ordered In0.25Ga0.75S (P3m1), neutral indium vacancy defect, calculated in a cell of 32 atoms; rev-vdW-DF2 (remark: doubtful: the moment doesn't fit the electron count, so bands are partly filled on this k-mesh); computed largest spacing between adjacent energy levels near the Fermi level: 0.228 eV; computed HOMO-LUMO gap: 0.000 eV
ScAlSb2 (R3m), neutral aluminum-on-antimony antisite defect (next to 3 Al and 1 Sc), calculated in a cell of 28 atoms; HSEsol; computed largest spacing between adjacent energy levels near the Fermi level: 0.967 eV; computed HOMO-LUMO gap: 0.967 eV
ordered Hf0.5Zr0.5Br4 (P2), selenium at the bromine position (site 2 of 4), 1 of 32 replaced; optB88-vdW; computed largest spacing between adjacent energy levels near the Fermi level: 1.773 eV; computed HOMO-LUMO gap: 0.232 eV
Mg2Zn4S3Te3 (P3m1), neutral sulfur-on-tellurium antisite defect (site 2 of 3), calculated in a cell of 36 atoms; HSE06@PBE; computed largest spacing between adjacent energy levels near the Fermi level: 1.602 eV; computed HOMO-LUMO gap: 1.602 eV